Compound  Functional  Result
adsorbed CH$_{2}$CHCHCH$_{2}$O on Rh(111)  rev-vdW-DF2  shortest adsorbate-to-substrate C–Rh bond distance 2.11 Å; shortest adsorbate-to-substrate O–Rh bond distance 2.10 Å; longest C–C bond in the adsorbed species 1.52 Å; C-O bond length of the adsorbed species 1.44 Å
cyclo[CH$_{2}$CH$_{2}$CHCHCH]* on Al/Rh-terminated RhAl(110)  rev-vdW-DF2  shortest adsorbate-to-substrate C–Rh bond distance 2.20 Å; longest C–C bond in the adsorbed species 1.56 Å
HCO/RhSi(011) (MnP-type, Si-terminated, axes b < a < c)  rev-vdW-DF2  shortest adsorbate-to-substrate C–Rh bond distance 1.96 Å; shortest adsorbate-to-substrate C–Si bond distance 2.39 Å; shortest adsorbate-to-substrate O–Si bond distance 1.83 Å; C-H bond length of the adsorbed species 1.10 Å; C-O bond length of the adsorbed species 1.30 Å